First-principles data

According to DFT-r2SCAN, tetragonal Fe8C [I4/mmm, No. 139] has a magnetic moment per atom of 2.24 μ_B/atom. At the DFT-r2SCAN level, cubic CoIrBeSi [F-43m, No. 216] shows a ρ of 11.08 g/cm3, an atomization energy per atom of 5.68 eV atom⁻¹ and an electronic DOS g(E_F) of 0.20 per eV per atom. According to DFT-r2SCAN, Cr3VSe2S4 [Imm2] has a maximum local magnetic moment of 2.89 Bohr magnetons, a magnetization of 0.66 T and a ferromagnetic stabilization energy relative to the lowest competing magnetic order of 14 meV per magnetic atom. At the DFT-PBE level, MnVO4 [P21/m] shows a magnetic moment per atom of 0.00 μ_B/atom. At the r2SCANh level, rhombohedral NaBa3NbO6 [R-3c, No. 167] shows a calculated minimum direct energy gap of 4.45 eV, a ρ of 5.71 g/cm3 and an energy relative to the most stable decomposition products of -52 meV atom⁻¹. According to r2SCAN+U+rVV10, orthorhombic Ba2CoO3I [Cmcm, No. 63] has a ΔE_f of -2.22 eV atom⁻¹. According to r2SCAN+U, tetragonal K2VO(P2O7) [P4bm, No. 100] has a ρ of 2.85 g/cm3 and an energy relative to the most stable decomposition products of 2 meV atom⁻¹. According to r2SCAN+rVV10, monoclinic CsLiO [P2_1/m, No. 11] has a ΔE_f of -1.56 eV atom⁻¹. At the DFT-PBE level, BiOF [P4/nmm] shows a ΔE_f of -1.63 eV atom⁻¹. At the r2SCAN+rVV10 level, hexagonal Th3PaSb5 [P6_3/mcm, No. 193] shows a maximum local magnetic moment of 0.78 Bohr magnetons, a magnetization of 0.05 T, an absolute spin polarisation at the Fermi level of 23 % and a ferromagnetic stabilization energy relative to the lowest competing magnetic order of 5 meV per magnetic atom. According to a learned potential, on a structure that the potential relaxed and DFT didn't, VOF [Pmmn] has a volume after relaxation with a machine-learning interatomic potential instead of DFT of 10.85 Å³ per atom, a MLFF formation energy E_form of the MLFF-optimised structure without DFT re-optimisation of -2.791 eV atom⁻¹ and a ML-potential decomposition energy (negative if stable, structure relaxed by the potential and not by DFT) of 35 meV atom⁻¹. According to r2SCAN+U, BiCrO4 [P6222] has a ΔE_f of -1.56 eV atom⁻¹.